{"compound": "zinc blende magnesium telluride", "method": "PBE+D3(BJ)", "G_VRH [GPa]": 11.59, "E_VRH [GPa]": 31.55, "C11 [GPa]": 46.76, "C12 [GPa]": 33.38, "C44 [GPa]": 16.75}
{"compound": "cubic perovskite barium zirconate", "method": "PBE", "mean electronic dielectric constant ε∞": 4.877, "direction-averaged n(0)": 2.208, "optical anisotropy Δn (ne − no)": 0.000, "expt.": "electronic permittivity 4"}
{"compound": "chalcopyrite ZnSiAs2", "space_group": "I-42d", "method": "HSE06@PBE", "calculated minimum vertical band gap [eV]": 1.760, "expt.": "smallest direct gap 2.12 eV (300 K, reflectance spectra)"}
{"compound": "CdZn4S5", "space_group": "R3m", "system": "-1% uniaxial strain along [0001]", "method": "Stillinger-Weber (force field)", "energy relative to the unstrained structure [meV per atom]": 0.589, "longitudinal stress in uniaxial tension (+) or compression (−) [GPa]": -0.926}
{"compound": "rhombohedral bismuth ferrite", "space_group": "R3c", "method": "rSCAN", "remark": "not the ground state", "net magnetic moment μ [μB/atom]": 1.00, "expt.": "BiFeO3 (perovskite): saturation moment per atom 0.01 μB (in a saturating field, 5 K, weak ferromagnetism of canted antiferromagnet, epitaxial film, SQUID magnetometry)"}
{"compound": "α-Ga2O3", "space_group": "R-3c", "method": "PBEsol+D3", "remark": "doubtful: it includes the strain energy of another functional's geometry", "total-energy difference E − E_C2/m [meV per atom]": -52.41}
{"compound": "tetragonal As2Ga4PSb", "space_group": "P-42m", "method": "PBE+D3", "remark": "without LO-TO splitting", "highest-frequency Γ mode without LO–TO splitting [cm⁻¹]": 324}
{"compound": "ordered W0.5Mo0.5S2", "system": "2D sheet", "method": "r²SCAN", "conduction band minimum below the vacuum level [eV]": 4.09}
{"compound": "Ni2GeSi", "space_group": "P21/m", "system": "at 4 GPa", "method": "PBE", "average volume per atom [Å3/atom]": 12.7}
{"compound": "rhombohedral ordered In0.25Ga0.75P", "space_group": "R3m", "system": "uniaxial strain ∥ [1-100]: +1.2%", "method": "GFN1-xTB (tight binding)", "energy relative to the unstrained structure [meV per atom]": 0.982, "longitudinal stress in uniaxial tension (+) or compression (−) [GPa]": 1.141}
{"compound": "In3BP4", "space_group": "R3m", "method": "PBEsol", "mass per unit volume [g/cm³]": 4.543, "nearest-neighbor distance averaged over all atoms [Å]": 2.329, "unit-cell edge length a [Å]": 3.933, "c lattice constant [Å]": 39.21, "mean bond length between the B site and its 4 nearest neighbours [Å]": 2.240}
{"compound": "trigonal MoSe3TeW", "space_group": "P3m1", "system": "-3.6% biaxial strain parallel to (0001)", "method": "r²SCAN", "calculated band gap [eV]": 0.80}